Calculated properties

At the PBEsol level, Cu2BiSbS2F4 (space group Amm2) shows a harmonic mean of the directional hole effective masses of 0.692 m₀ and a highest Γ-point phonon frequency of the simulation cell of 460.6 cm^-1.